Calculated properties

crystal & symmetry & system & functional & result \\
\hline
orthorhombic MgZn3STe3 & Amm2 & uniaxially strained by -2% along [100] & evGW0@r²SCAN & computed VBM–CBM gap 1.71 eV \\
rhombohedral Na2LiWO3Br3 & R3 & - & r²SCAN & density 4.522 g/cc; mean distance to the closest neighbouring atom 2.188 Å; unit-cell parameter a 6.424 Å; c 16.16 Å; average distance from the Br site to its 7 nearest neighbors 3.066 Å \\